Computed values

optB86b-vdW run on bilayer of BiTeI (I-Bi-Te from the bottom) on BiTeI (Te-Bi-I from the bottom) in AbC AbC stacking, site order: bottom to top, uppercase = anion (remark: not checked against measurements) finished: interlayer shear mode of rigid layers = 10.8 cm-1, interlayer breathing mode of rigid layers = 21.0 cm-1
r2SCAN+rVV10 run on AbC BaC-stacked antiparallel heterobilayer of CdI2-type ZnBr2 (top) and ZrSe2 (bottom), anion positions in capital letters, lowest plane first, strained to remove the lattice mismatch (remark: not checked against measurements; rough, as the fitted sliding curve is poor) finished: interlayer shear mode of rigid layers = 12.2 cm-1
optB86b-vdW run on bilayer of BiTeCl (Te-Bi-Cl from the bottom) on BiTeCl (Cl-Bi-Te from the bottom) in AcB CbA stacking, site order: bottom to top, uppercase = anion (remark: not checked against measurements) finished: interlayer shear mode of rigid layers = 12.1 cm-1, interlayer breathing mode of rigid layers = 24.6 cm-1